Bi2CuFe3Sb2Te4 in No. 6 (1 + 1 superlattice) was studied in DFT (PBEsol) (remark: not the ground state), where its magnetic moment per atom equals 0.60 μB/atom.
In2Pd2Co2TiHf in No. 99 (1 + 1 superlattice) was studied in PET-OMat-S (machine-learned potential), where its formation energy per atom equals -0.45 eV atom⁻¹.
NbS in P-6m2 was studied in SOGGA, where its electronic density of states near the Fermi level (within about 0.4 eV) equals 0.567 states/eV per atom.
In2AsP in No. 129 (2 + 2 superlattice) was studied in r2SCAN meta-GGA, where its formation energy per atom equals -0.12 eV atom⁻¹.